Computed values

Formula & Symmetry & Theory & Minimum optical vibrational frequency [cm^-1] \\
\hline
Mg1 O10 V4 & P$\bar{1}$, triclinic & r2SCAN+U & 104 \\